DFT results

At the PET-OMat-S+D3(BJ) (machine-learned potential) level, C2H12Ga2N2 [#14] (pressurized to 2 GPa) shows a lowest optical phonon at the zone centre (negative if imaginary) of 40.13 cm⁻¹.

At the SevenNet-l3i5 (machine-learned potential) level, BaSrPb4O6 [Amm2] shows a lowest optical phonon at the zone centre (negative if imaginary) of 38.84 cm⁻¹.

At the DFT-HSE06 level, PdAuIn4 [P4/mmm] shows an energy of formation of -0.4 eV per atom.

According to PET-OMat-S (machine-learned potential), Ni2SrO6 [#162] has an elastic constant C44 of 51.04 GPa, a Poisson's ratio (Hill average) of 0.335, a longitudinal speed of sound in a polycrystal of 5.589 km/s, a transverse speed of sound in a polycrystal of 2.788 km/s and an elastic Debye temperature of 400.4 K.

According to rVV10, Sn4TeS7 [P3m1] (+1.5% biaxial strain in the (0001) plane) (remark: without LO-TO splitting) has a top optical phonon of 286 cm⁻¹.

According to DFT-PBEsol, Co [P4132] (-3.6% biaxial strain in the (001) plane, other dimensions held) has a mean distance to the nearest neighbour of 2.268 Å, a shortest distance from Co to its first shell of neighbours of 2.193 Å and a longest distance from Co to its first shell of neighbours of 2.541 Å.

According to rSCAN, Ti2Ba3O7 [#44] (biaxially strained by -3% in the (010) plane, cell otherwise fixed) has a mean electron mass of 0.65 electron masses.

According to DFT (LDA), ludlockite Fe4PbAs10O22 (ε_biax = +1% in the (001) plane) (remark: not the ground state) has a net moment of 0.5 μB per atom.

At the DFT-PBEsol level, InSrAs [#187] shows a calculated band gap of 0.0 eV.

At the MACE-MPA-0+D3(BJ) (machine-learned potential) level, C3H20N4S10 [Fmm2] shows a lowest optical phonon at the zone centre (negative if imaginary) of -30.43 cm⁻¹.

At the DFT-PBEsol level, Ir2NiCuAl6 [Amm2] (at 10 GPa) shows a reflectance at 589 nm of 43.92 %, a refractive index at 589 nm of 3.064, an extinction coefficient at 589 nm of 2.310, a refractive index at 193 nm of 1.920 and an extinction coefficient at 193 nm of 2.410.

At the WC level, Sc6RuSe2 [P-62m] (on the lattice of Sc6RuTe2) shows a density of states within about 0.2 eV of the Fermi level of 1.117 states/eV per atom.